Crystal  Space group  System  Theory  Result  experimental value
ordered InP₀.₂₅As₀.₅Sb₀.₂₅  Amm2, #38  ε_[010] = -0.8%, uniaxial  GFN1-xTB (tight binding)  energy relative to the unstrained cell 0.177 meV/atom; uniaxial stress, positive in tension -0.209 GPa  -
15R-zinc monosulfide  -  -  DFT-PBEsol  calculated band gap 2.11 eV  ZnS (zinc blende, F-43m): band gap 3.68 eV (direct, bulk)